Computed values

Formula; Case; Method; Remark; Hill bulk modulus, BH [GPa]; Hill shear modulus, GH [GPa]
polar orthorhombic (Pca21) ZrO₂ with Ga on 3.12% of the cation sites and Nb on 3.12% of the cation sites; zero pressure, one Zr₃₀GaNbO₆₄ SQS; LDA; not checked against measurements; 216; 106
HfO₂ (polar orthorhombic Pca2₁) doped with Mg on 6.25% of the cation sublattice and charge-balanced by vacancies on 3.12% of O sites; zero pressure, one Hf₃₀Mg₂O₆₂ SQS; LDA; not checked against measurements; 225; 104
Hf₀.₅Zr₀.₅O₂ (polar orthorhombic Pca2₁) doped with Mn on 9.38% of the cation sublattice and charge-balanced by vacancies on 4.69% of O sites; zero pressure, one Zr₁₅Hf₁₄Mn₃O₆₁ SQS; r2SCAN+rVV10; not checked against measurements; 198; 86
Pca21-phase Hf₀.₅Zr₀.₅O₂ doped with 3.12% La and 3.12% Al (cation-site basis) and containing 1.56% compensating O vacancies (O-site basis); zero pressure, one Hf₁₅Zr₁₅LaAlO₆₃ SQS; LDA; not checked against measurements; 201; 105
monoclinic (P21/c) HfO2 with Al on 6.25% of the cation sites, Y on 6.25% of the cation sites and compensating vacancies on 3.12% of the O sites; stress-free, one quasi-random Hf28Al2Y2O62 cell; r2SCAN+rVV10; not checked against measurements; 182; 92
monoclinic (P21/c) HfO2 with Er on 12.5% of the cation sites and compensating vacancies on 3.12% of the O sites; stress-free, one quasi-random Hf28Er4O62 cell; r2SCAN+rVV10; not checked against measurements; 192; 94
P42/nmc-phase HfO₂ with 6.25% Ce on the cation sublattice, dopants filling neighbouring cation planes one by one, the planes normal to the c axis of the polar phase; Hf₃₀Ce₂O₆₄ supercell, cell shape and volume relaxed to zero stress; r2SCAN+rVV10; not checked against measurements; 204; 70
Y+Ta co-substituted Hf₀.₅Zr₀.₅O₂ with the tetragonal P42/nmc structure (cation-site fractions: 12.5% Y, 12.5% Ta); zero pressure, one Hf₁₂Zr₁₂Y₄Ta₄O₆₄ SQS; r2SCAN+rVV10; not checked against measurements; 199; 66
La,H-codoped polar orthorhombic ZrO₂ (Pca2₁) with La on 6.25% of cation sites and H on 3.12% of anion sites; zero pressure, one Zr₃₀La₂O₆₂H₂ SQS; r²SCAN; not checked against measurements; 191; 98
Pca21-phase Hf₀.₅Zr₀.₅O₂ doped with 3.12% La and 3.12% Gd (cation-site basis) and containing 1.56% compensating O vacancies (O-site basis); zero pressure, one Hf₁₅Zr₁₅LaGdO₆₃ SQS; HSE; not checked against measurements; 202; 104
HfO₂ (polar orthorhombic Pca2₁) doped with Cr on 18.8% of the cation sublattice and charge-balanced by vacancies on 4.69% of O sites; zero pressure, one Hf₂₆Cr₆O₆₁ SQS; LDA; "not checked against measurements; uncertain, as one strain is very soft"; 167; 82
Gd,F-codoped polar orthorhombic Hf₀.₅Zr₀.₅O₂ (Pca2₁) with Gd on 6.25% of cation sites and F on 3.12% of anion sites; zero pressure, one Hf₁₅Zr₁₅Gd₂O₆₂F₂ SQS; HSE; not checked against measurements; 206; 107
Hf₀.₂₅Zr₀.₇₅O₂ (polar orthorhombic Pca2₁) doped with Ca on 3.12% of the cation sublattice and charge-balanced by vacancies on 1.56% of O sites; zero pressure, one Zr₂₄Hf₇CaO₆₃ SQS; r²SCAN; not checked against measurements; 204; 102
Gd,F-codoped polar orthorhombic HfO₂ (Pca2₁) with Gd on 6.25% of cation sites and F on 3.12% of anion sites; zero pressure, one Hf₃₀Gd₂O₆₂F₂ SQS; LDA; not checked against measurements; 232; 113
polar orthorhombic (Pca21) HfO2 with Er on 18.8% of the cation sites and compensating vacancies on 4.69% of the O sites; stress-free, one quasi-random Hf26Er6O61 cell; r2SCAN+rVV10; "not checked against measurements; the polar phase is strongly distorted"; 214; 92
polar orthorhombic (Pca21) ZrO₂ with Y on 3.12% of the cation sites and Ta on 3.12% of the cation sites; zero pressure, one Zr₃₀YTaO₆₄ SQS; HSE; not checked against measurements; 204; 107
polar orthorhombic (Pca21) ZrO₂ with Sc on 9.38% of the cation sites and V on 9.38% of the cation sites; zero pressure, one Zr₂₆Sc₃V₃O₆₄ SQS; HSE; not checked against measurements; 171; 65
Pca21-phase ZrO₂ doped with 12.5% Y and 6.25% Ge (cation-site basis) and containing 3.12% compensating O vacancies (O-site basis); zero pressure, one Zr₂₆Y₄Ge₂O₆₂ SQS; r²SCAN; "not checked against measurements; the polar phase is strongly distorted"; 183; 80
tetragonal (P42/nmc) HfO₂ doped with 37.5 at.% Sn (cation basis); zero pressure, one Hf₂₀Sn₁₂O₆₄ SQS; r2SCAN+rVV10; "not checked against measurements; the tetragonal cell is distorted, and is tetragonal only on average"; 186; 65
polar orthorhombic ZrO₂ (space group 29) with a cation-site Sn fraction of 18.8%; zero pressure, one Zr₂₆Sn₆O₆₄ SQS; HSE; "not checked against measurements; uncertain, as one strain is very soft"; 114; 80
polar orthorhombic (Pca21) ZrO2 with Ca on 3.12% of the cation sites, compensating vacancies on 1.56% of the O sites and uncompensated vacancies on 3.12% of the O sites; stress-free, one quasi-random Zr31CaO61 cell; GGA-PBEsol; not checked against measurements; 197; 91
Hf₀.₅Zr₀.₅O₂ (polar orthorhombic Pca2₁) doped with Sr on 3.12% of the cation sublattice and charge-balanced by vacancies on 1.56% of O sites; zero pressure, one Zr₁₆Hf₁₅SrO₆₃ SQS; r²SCAN; not checked against measurements; 203; 104
polar orthorhombic (Pca21) ZrO₂ with La on 6.25% of the cation sites and W on 3.12% of the cation sites; zero pressure, one Zr₂₉La₂WO₆₄ SQS; HSE; not checked against measurements; 174; 90
polar orthorhombic HfO₂ doped with 25% Zr (cation-site basis), dopant-ordered by filling adjacent cation planes perpendicular to the Pca2_1 c axis in turn; Hf₂₄Zr₈O₆₄ supercell, cell shape and volume relaxed to zero stress; LDA; not checked against measurements; 236; 118